{"formula": "FeNiSi2", "sg": "P21", "case": "element: Ni", "xc": "r2SCAN, harmonic", "r2SCAN rms vibrational amplitude of Ni per Cartesian direction at 298 K [Å]": 0.064}
{"formula": "CaNiH3", "sg": "Pm-3m", "case": "element: Ni", "xc": "r2SCAN, harmonic", "r2SCAN rms vibrational amplitude of Ni per Cartesian direction at 298 K [Å]": 0.078}